Calculated properties

Formula, Space group, System, Method, Remark, Net spin on the atom (in its Voronoi cell) [electrons]
diamond cubic Si, "Fd-3m, #227", "defect pair of a substitutional Al impurity and a monovacancy (AlSi–VSi), charge 0, spin 1/2, about C2h symmetry, nucleus: Si with 3 Si at 2.36 to 2.40 Å and 1 Al at 2.77 Å, with the most spin, mean of 2 alike", r2SCAN on HSE06 geometries, sensitive to the k-mesh, 0.164